Simulation summary

When a sulfur substitutional on oxygen (S_O) in monoclinic HfO₂ (P2₁/c, monoclinic) (O site in a shell of 3 Hf, mean radius 2.08 Å, charge states 0 and -1 with net moments of 0 μB and 1 μB respectively) is calculated with hybrid DFT (HSE06) (remark: such values missed their lab check), the lattice relaxation energy in charge state 0, starting from the relaxed structure of charge state -1 is 0.87 eV, the S (q = 0, from the q = -1 geometry) is 22, the effective phonon energy at charge 0, 0/-1 configuration coordinate is 31 meV and the effective phonon energy at charge -1, 0/-1 configuration coordinate is 27 meV.